Simulation summary

Task: estimate the r2SCAN+rVV10 result for the ilmenite modification of AgNbO3 (stress-free, space group R-3) (remark: not checked against measurements; the ilmenite-type cell's phonons weren't tested).
Answer: average Ag–ligand bond length 2.448 Å, ECoN(Ag) 5.7, average Nb–ligand bond length 1.971 Å and ECoN(Nb) 5.4